Simulation summary

formula	case	functional	remark	E_pot − E_pot(slab at rest, projectile at ∞) [eV]
a-Al2O3 with F (reconstructed)	one impact of a neutral 35 eV Ar atom, normal incidence, aimed at a point 0.1 Å from the middle of the widest gap between the top atoms, trajectory passing 0.39 Å from Al 1.4 Å below the top and 1.55 Å from O 0.9 Å below the top, slab at 0 K, at peak force on the projectile	PBEsol on r2SCAN geometries	not checked against measurements; one trajectory, not a mean; a learned potential made the glass	17.91
pristine (100) facet of TiN	one impact of a neutral 50 eV Ar atom, perpendicular impact, aimed 1.08 Å laterally from a surface N at the very top and 1.12 Å from a Ti atom 0.2 Å beneath the top, 0 K slab, at the instant of greatest force on the projectile	PBEsol on r2SCAN geometries	not checked against measurements; one trajectory, not a mean	21.78
β-Si3N4(0001) with 6.0 NH2 and 6.0 NH per nm² after 6.0 NH2 per nm² were exchanged for Cl	one impact of a neutral 50 eV Ar atom, impinging normally, impact parameters 0.08 Å (H, 0.7 Å above the top) and 0.49 Å (N, 0.1 Å below the top), slab 0 K, at the peak-force instant for the projectile	r2SCAN	not checked against measurements; one trajectory, not a mean	18.33
W(110) with 14.2 nm⁻² of O added to the clean surface	one impact of a neutral 25 eV Ar atom, normal incidence (θ = 0°), target point 0.1 Å from the highest W atom, passing 1.59 Å from O 1.2 Å above the top and 1.61 Å from O 1.2 Å above the top, slab held at 0 K, at F_max on the projectile	r2SCAN+rVV10 on r2SCAN geometries	not checked against measurements; one trajectory, not a mean	18.82
fluorinated monoclinic HfO2(-111), with 18.3 F per nm², after adding 6.1 HF per nm²	one impact of a neutral 50 eV Ar atom, 0 K slab, normal-incidence trajectory whose line lies 1.12 Å from H 2.2 Å under the top and 0.58 Å from O 2.9 Å under the top, taken at the projectile's force maximum	RPBE on r2SCAN geometries	not checked against measurements; one trajectory, not a mean	17.39
surface obtained by adding 13.5 F atoms per nm² to pristine Si(100) with tilted dimers in p(2×2) order	one impact of a neutral 25 eV Xe atom, normal incidence (θ = 0°), target point 0.1 Å from the highest Si atom, passing 1.30 Å from F 0.8 Å above the top and 1.50 Å from F 0.6 Å above the top, slab held at 0 K, at F_max on the projectile	PBEsol on r2SCAN geometries	not checked against measurements; one trajectory, not a mean	8.23
GaN(0001) with θ(Cl) = 3/4 ML, 1 ML being one per top Ga	one impact of a neutral 25 eV Ar atom, normal incidence, aimed at a point 0.1 Å from the middle of the widest gap between the top atoms, trajectory passing 0.89 Å from Ga 0.1 Å below the top and 0.96 Å from N 0.7 Å below the top, slab at 0 K, at peak force on the projectile	r2SCAN+rVV10 on r2SCAN geometries	not checked against measurements; one trajectory, not a mean	12.30
free-standing single-layer hexagonal BN	one impact of a neutral 25 eV Kr atom, incident along the normal, aimed at a point 0.1 Å from the highest B atom, on a line that passes 0.10 Å from B at the top and 1.38 Å from N at the top, slab at 0 K, at the moment of the greatest force on the projectile	r2SCAN+rVV10 on r2SCAN geometries	not checked against measurements; one trajectory, not a mean	9.74
uncovered Pt(111) substrate	one impact of a neutral 4 eV Xe atom, polar angle of incidence 45°, impact parameters of 1.61 Å and 0.84 Å with respect to two first-layer Pt atoms, surface temperature 0 K, evaluated when the force on the projectile peaks	RPBE on r2SCAN geometries	not checked against measurements; one trajectory, not a mean	2.06
p(2×1)-O/Mo(110) with O at 0.5 ML in 3-fold hollow sites	one impact of a neutral 25 eV Xe atom, incident along the normal, on a line that passes 0.97 Å from Mo 0.1 Å below the top and 1.70 Å from Mo at the top, slab at 0 K, at the moment of the greatest force on the projectile	RPBE on r2SCAN geometries	not checked against measurements; one trajectory, not a mean	11.82
ML WSe2	one impact of a neutral 5 eV H atom, perpendicular impact, aimed 0.51 Å laterally from a surface Se at the very top and 1.48 Å from a W atom 1.7 Å beneath the top, 0 K slab, at the instant of greatest force on the projectile	PBEsol on r2SCAN geometries	not checked against measurements; one trajectory, not a mean	3.57
Si0.5Ge0.5(100)-2×1 passivated with one chlorine atom per dimer atom	one impact of a neutral 50 eV Ar atom, impinging normally, impact parameters 1.58 Å (Cl, 1.9 Å above the top) and 1.82 Å (Si, 2.5 Å below the top), slab 0 K, at the peak-force instant for the projectile	PBEsol on r2SCAN geometries	not checked against measurements; one trajectory, not a mean	26.11